DFT results

| Compound | System | Theory | Remark | Switching barrier [meV per 8-atom cell] |
|---|---|---|---|---|
| ML NbOBr₂ (structure type: NbOI₂) | at -2% strain along the halogen-bridged axis with the other axis held, uniform polarization reversal at fixed lattice | GGA-PBEsol | not checked against measurements | 12.47 |